Simulation summary

1. MAX-phase Zr$_{2}$GaC: DFT-r2SCAN NN Zr–C separation 2.30 Å, NN Zr–Ga separation 2.98 Å